First-principles data

Q: What does harmonic transition-state theory on r²SCAN+rVV10//rev-vdW-DF2 give for the reaction H2O2* → 2 OH* on Rh(111) precovered with 1.9 (MeCp) per nm² (slab area 1.57 × 10⁻¹⁴ cm² per cell) (remark: the same calculation in rev-vdW-DF2 missed its lab check on clean surfaces' barriers; any barrier to entering the layer is left out; the slab's lower magnetic state isn't used)?
A: The common logarithm of the reaction probability per surface collision from the gas phase at 300 °C, layer blocking not included is 0.0.

Task: estimate the r²SCAN+rVV10 on rescaled rev-vdW-DF2 geometries result for substitutional Pd at a lattice site 2.2 Å below the stepped Ir(211) surface (remark: the same calculation in rev-vdW-DF2 missed its lab check on pure metals).
Answer: reaction energy ΔE for host + Pd(s) → Pd-substituted host + Ir(s) 0.28 eV and solute segregation energy (zero at the corresponding site 4.6 Å deep, negative where this site is more stable) -0.18 eV

Task: estimate the binary-encounter-Bethe (BEB) theory on G0W0 levels//ωB97X-D3(BJ) result for gaseous ZnH(SiH3) (name: hydrido(silyl)zinc) (remark: this method missed its lab check).
Answer: maximum total electron-impact ionization cross section 8.25 Å²

Q: What does DFT-r2SCAN give for a vacancy–germanium defect pair (V_Ga–Ge_Ga) in wurtzite gallium nitride (spin-polarized, total moment 3 μB at charge state +1 and 2 μB at charge state 0) (remark: the spin is unsure; such energies were too low in their lab check)?
A: The vertical luminescence energy for conduction-band electron capture, initial defect charge +1 is 1.60 eV, the E_opt (vertical), electron photoionization to the conduction band from charge 0 is 2.28 eV, the E_em^vert (h⁺ capture, initial q = 0) is 0.09 eV and the vertical optical ionization energy, hole to the valence band, initial charge state +1 is 0.76 eV.